Calculated properties

H-covered Si(100)-(2×1) at 1 ML (one H per dimer atom), reaction Si-H* + BCl3 → Si-BCl2* + HCl (ligand exchange on a hydrogen-ended surface), 1.18 nm² surface cell by transition-state theory on ωB97M-V//r2SCAN+rVV10 (remark: not checked against measurements) -> log10 of the rate constant of crossing the barrier in s⁻¹ (from the adsorbed state, 300 °C) -2.6, log10 of the rate constant of crossing the barrier in s⁻¹ (from the adsorbed state, 400 °C) -0.3
amorphous In-Ga-Zn oxide (In:Ga:Zn = 3:2:1), O atom (bonded to 1 In, 1 Ga and 1 Zn; 2.91 Å from the defect) at an O vacancy (charge +2; the missing O was bonded to 2 In and 1 Zn; nearest metals In at 2.3 Å, In at 2.6 Å, Zn at 2.8 Å, Ga at 2.9 Å and Ga at 3.4 Å) by HSE06 on r2SCAN geometries (remark: such values missed their lab check; a learned potential made the glass) -> quadrupole coupling C_Q of ¹⁷O 5.01 MHz
MoOCl4 + Al(CH3)3 → MoO(CH3)Cl3 + Al(CH3)2Cl ligand-exchange transition state in the gas phase, spin multiplicity 1, reaction step 1/2 by ωB97X-D3(BJ) -> Mo-Cl distance (bond that the reaction breaks) 2.47 Å, Mo-Cl Mayer bond order (bond that the reaction breaks) 0.69, Al-C distance (bond that the reaction breaks) 2.06 Å, Al-C Mayer bond order (bond that the reaction breaks) 0.67, Mo-C distance (bond that the reaction forms) 2.57 Å, Mo-C Mayer bond order (bond that the reaction forms) 0.45
polar Pca2₁ phase of Hf0.5Zr0.5O2 with 3.12 cat.% Ta and N on 1.56% of anion sites, fully relaxed, single Zr16Hf15TaO63N SQS by r2SCAN+rVV10 -> mean static permittivity (at fixed strain) 23.3, static permittivity along the long axis a (at fixed strain) 20.3, static permittivity along b (at fixed strain) 25.2, static permittivity along the polar axis c (at fixed strain) 24.6